Computed values

MS0 run on tetragonal NbLaNaKO5 [P4/nmm] (remark: doubtful: it includes the strain energy of another functional's geometry) finished: E_f = -2.9 eV per atom